{"formula": "C₁₂H₂₄CdN₁₀O₁₀", "sg": "P1̄, triclinic", "xc": "r2SCAN+rVV10", "bulk modulus K [GPa]": 20}
{"formula": "VAgTeO₅", "sg": "P2₁/c, monoclinic", "xc": "r2SCAN", "elastic tensor component C46 [GPa]": 1.6}
{"formula": "NiPt5", "sg": "P4/mmm", "xc": "r2SCAN", "mean Bader charge on nickel atoms [e]": 0.49, "mean Bader charge on platinum atoms [e]": -0.10}
{"formula": "VBeKSe₃", "sg": "Cmcm, orthorhombic", "xc": "r2SCAN", "atomic volume [Å³ per atom]": 22.6}
{"formula": "Nb2Fe3Ru", "sg": "P63/mmc", "xc": "r2SCAN", "niobium 4d occupation number per atom": 4.3, "DOS-weighted average of E − EF over occupied Nb 4d states [eV]": -2.40, "iron 3d occupation number per atom": 6.7, "DOS-weighted average of E − EF over occupied Fe 3d states [eV]": -2.92, "ruthenium 4d occupation number per atom": 7.3, "DOS-weighted average of E − EF over occupied Ru 4d states [eV]": -3.19}
{"formula": "PtCaBa₃", "sg": "Pm3̄m, cubic", "xc": "r2SCAN", "g(EF) [per eV per atom]": 0.64}
{"formula": "Cu₂Ti₃WP₆O₂₄", "sg": "P1, triclinic", "xc": "r2SCAN+U", "spin splitting between the valence band edges [eV]": 0.03, "onset of opposite-spin states above the bottom of the conduction band [eV]": 0.03}
{"formula": "NbTaSc₂Ge₂", "sg": "P4̄m2, tetragonal", "xc": "r2SCAN", "atomic volume [Å³ per atom]": 19.0}